DFT results

## MgZnPb4Sn2Se4S4 (space group Pm)
DFT-PBEsol results
shortest center-to-vertex distance in the Se coordination polyhedron: 2.606 Å
first-shell Se bond distance (max.): 3.203 Å

## Cs2Ag2HfSe4 (space group C222)
DFT (r2SCAN) results
a-axis lattice constant: 6.335 Å
b-axis length: 14.50 Å
unit-cell edge length c: 6.315 Å
density ρ: 5.589 g/cm^3
average nearest-neighbor distance: 2.827 Å

## Zr2O (space group P-3m1)
WC results
E_f: -1.9 eV atom⁻¹

## NbAl3 (space group Pm-3m)
MACE-MPA-0 (machine-learned potential) results
mean atomic volume: 16 Å^3/atom

## IrNiAg3Ru2 (space group Cm)
HSE12 results
net spin moment: 0.7 μ_B/atom

## GdAlH6 (space group R-3m)
WC results
computed band gap: 1.4 eV

## Sr2Ni4CuSb3 (space group P-4m2)
DFT-PBEsol results
E_f: -0.5 eV atom⁻¹

## GeSn8C (space group Cm)
WC results
density of states within about 0.2 eV of the Fermi energy: 0.136 states/eV per atom

## TaNiCu2 (space group Pmmn)
DFT-PBEsol results
density of states within about 0.2 eV of the Fermi energy: 0.551 states/eV per atom

## PdPtNi4B2 (space group Amm2), (001)-plane biaxial strain: -0.8%
OFR2 results
density of states within about 0.2 eV of the Fermi energy: 0.649 states/eV per atom

## La2AsSe (space group Fmmm)
DFT (r2SCAN) results
density ρ: 6.150 g/cm^3
average nearest-neighbor distance: 3.050 Å
a-axis lattice constant: 8.699 Å
b-axis length: 12.31 Å
unit-cell edge length c: 17.42 Å

## LaNiGeN (space group P4/nmm)
PBEsol+DMFT results
computed band gap: 0.0 eV